With r2SCAN+rVV10, we obtain for CsFe2Se3 (Cmcm) a shear modulus of 12.6 GPa, a Young's modulus of 31.4 GPa, a Poisson ratio of 0.24, a density of 4.85 g/cm³, a hydrostatic bulk modulus of 18.9 GPa and a universal anisotropy index of 1.6.
Calculations on ordered Hf0.2Zr0.8Zn (P4/mmm) with DFT-r2SCAN yield a shear modulus of 53.1 GPa, a Young's modulus of 138 GPa, a Poisson ratio of 0.30, a density of 7.94 g/cm³, a hydrostatic bulk modulus of 117 GPa and a universal anisotropy index of 1.4.
With r2SCAN+U, we obtain for Sc2TiVO6 (R3) a shear modulus of 86.5 GPa, a Young's modulus of 225 GPa, a Poisson ratio of 0.30, a density of 4.28 g/cm³, a hydrostatic bulk modulus of 186 GPa and a universal anisotropy index of 0.11.
With DFT-r2SCAN, we obtain for Zr2RhAu3 (P4mm) a shear modulus of 35.5 GPa, a Young's modulus of 99.6 GPa, a Poisson ratio of 0.40, a density of 13.4 g/cm³, a hydrostatic bulk modulus of 168 GPa and a universal anisotropy index of 24.
Calculations on La3Pt3Bi4 (I-43d) with r2SCAN+rVV10 yield a shear modulus of 26.0 GPa, a Young's modulus of 70.8 GPa, a Poisson ratio of 0.36, a density of 11.6 g/cm³, a hydrostatic bulk modulus of 84.0 GPa and a universal anisotropy index of 0.02.
With DFT-r2SCAN, we obtain for La2CuN (Cmcm) a shear modulus of 29.7 GPa, a Young's modulus of 78.7 GPa, a Poisson ratio of 0.32, a density of 6.90 g/cm³, a hydrostatic bulk modulus of 73.8 GPa and a universal anisotropy index of 0.20.
Calculations on alpha-Mn2V2O7 (P-1) with r2SCAN+U yield a shear modulus of 34.3 GPa, a Young's modulus of 90.8 GPa, a Poisson ratio of 0.32, a density of 3.83 g/cm³, a hydrostatic bulk modulus of 82.9 GPa and a universal anisotropy index of 0.41. When Mn2V2O7 (thortveitite type, C2/m) is measured, the density is 3.8 g/cm³ (X-ray).
With r2SCAN+rVV10, we obtain for Ba3La2YTe6 (C2/m) a shear modulus of 24.7 GPa, a Young's modulus of 62.9 GPa, a Poisson ratio of 0.27, a density of 5.82 g/cm³, a hydrostatic bulk modulus of 46.0 GPa and a universal anisotropy index of 2.5.
Calculations on Y4RuCu2Zn (R-3m) with DFT-r2SCAN yield a shear modulus of 35.4 GPa, a Young's modulus of 92.7 GPa, a Poisson ratio of 0.31, a density of 6.44 g/cm³, a hydrostatic bulk modulus of 80.9 GPa and a universal anisotropy index of 0.05.
Calculations on Ba2SrTaO6 (P21/c) with DFT-r2SCAN yield a shear modulus of 39.9 GPa, a Young's modulus of 106 GPa, a Poisson ratio of 0.33, a density of 6.46 g/cm³, a hydrostatic bulk modulus of 102 GPa and a universal anisotropy index of 0.84.
With DFT-r2SCAN, we obtain for Mg5Au4In (P4/mmm) a shear modulus of 26.4 GPa, a Young's modulus of 70.8 GPa, a Poisson ratio of 0.34, a density of 9.16 g/cm³, a hydrostatic bulk modulus of 74.2 GPa and a universal anisotropy index of 1.4.
Calculations on cubic ZnS with DFT-r2SCAN yield a shear modulus of 35.8 GPa, a Young's modulus of 93.1 GPa, a Poisson ratio of 0.30, a density of 4.13 g/cm³, a hydrostatic bulk modulus of 78.5 GPa and a universal anisotropy index of 0.90. Measurements on it find a shear modulus of 33 GPa (cubic, 293 K, polycrystal average from single-crystal data), a Young's modulus of 74 GPa (polycrystal, standard CVD), a Poisson's ratio of 0.32 (polycrystal, 298 K, multispectral grade, vapor deposited), a density of 4.04 g/cm³ (blende, granular) and a bulk modulus of 77.6 GPa (zincblende).
Calculations on PdInGa (Pnma) with DFT-r2SCAN yield a shear modulus of 28.9 GPa, a Young's modulus of 79.2 GPa, a Poisson ratio of 0.37, a density of 9.03 g/cm³, a hydrostatic bulk modulus of 103 GPa and a universal anisotropy index of 2.0.
Calculations on KMo2O2Cl7 (C2/c) with r2SCAN+U+rVV10 yield a shear modulus of 5.5 GPa, a Young's modulus of 14.7 GPa, a Poisson ratio of 0.33, a density of 2.84 g/cm³, a hydrostatic bulk modulus of 13.8 GPa and a universal anisotropy index of 1.2.
With DFT-r2SCAN, we obtain for Fe7Ni5 (Cmmm) a shear modulus of 63.3 GPa, a Young's modulus of 171 GPa, a Poisson ratio of 0.35, a density of 8.29 g/cm³, a hydrostatic bulk modulus of 185 GPa and a universal anisotropy index of 3.4.
Calculations on MgZn2V3O8 (C2/m) with r2SCAN+U yield a shear modulus of 48.1 GPa, a Young's modulus of 132 GPa, a Poisson ratio of 0.38, a density of 4.93 g/cm³, a hydrostatic bulk modulus of 178 GPa and a universal anisotropy index of 4.7.
Calculations on ordered Zr2Ga0.5Al0.5 (P4/mcc) with DFT-r2SCAN yield a shear modulus of 55.1 GPa, a Young's modulus of 141 GPa, a Poisson ratio of 0.28, a density of 6.18 g/cm³, a hydrostatic bulk modulus of 108 GPa and a universal anisotropy index of 0.73.
Calculations on KBeCl3 (C2/m) with r2SCAN+rVV10 yield a shear modulus of 10.3 GPa, a Young's modulus of 26.4 GPa, a Poisson ratio of 0.27, a density of 2.19 g/cm³, a hydrostatic bulk modulus of 18.7 GPa and a universal anisotropy index of 0.50.
With r2SCAN+rVV10, we obtain for CrAmO6 (C2) a shear modulus of 23.0 GPa, a Young's modulus of 56.6 GPa, a Poisson ratio of 0.23, a density of 5.97 g/cm³, a hydrostatic bulk modulus of 20.5 GPa and a universal anisotropy index of 3.9.
Calculations on Mn3Ir5 (Cmmm) with DFT-r2SCAN yield a shear modulus of 156 GPa, a Young's modulus of 388 GPa, a Poisson ratio of 0.24, a density of 17 g/cm³, a hydrostatic bulk modulus of 248 GPa and a universal anisotropy index of 0.41.
With DFT-r2SCAN, we obtain for ordered IrGe0.5Si0.5 (P21/c) a shear modulus of 84.3 GPa, a Young's modulus of 223 GPa, a Poisson ratio of 0.32, a density of 13.6 g/cm³, a hydrostatic bulk modulus of 199 GPa and a universal anisotropy index of 0.77.
With r2SCAN+rVV10, we obtain for Rb3OI (P63/mmc) a shear modulus of 9.6 GPa, a Young's modulus of 24.4 GPa, a Poisson ratio of 0.26, a density of 3.87 g/cm³, a hydrostatic bulk modulus of 17.2 GPa and a universal anisotropy index of 0.01.
Calculations on CaY2Ag6 (P6/mmm) with DFT-r2SCAN yield a shear modulus of 18.1 GPa, a Young's modulus of 49.6 GPa, a Poisson ratio of 0.37, a density of 7.13 g/cm³, a hydrostatic bulk modulus of 59.9 GPa and a universal anisotropy index of 0.83.
Calculations on YP3O9 (C2221) with DFT-r2SCAN yield a shear modulus of 39.1 GPa, a Young's modulus of 101 GPa, a Poisson ratio of 0.30, a density of 3.29 g/cm³, a hydrostatic bulk modulus of 80.9 GPa and a universal anisotropy index of 1.1.